Simulation summary

compound	space group	system	theory	remark	O 1s XPS chemical shift vs. the equivalent site in the defect-free crystal [eV]	O 1s core-level shift with respect to the site-averaged pristine bulk value [eV]
InGaZnO4	P2/m, No. 10	V_In-W_In, Ga and Zn ordered in rows, charge 0, on the In site with 6 O at 2.15 to 2.21 Å and the In site with 6 O at 2.17 to 2.23 Å, atom: O with 1 W at 1.83 Å, 1 Ga at 2.07 Å and 1 In at 2.43 Å, 1.8 Å from the defect	PBEsol ΔSCF on r2SCAN geometries	such values missed their lab check	0.76	0.63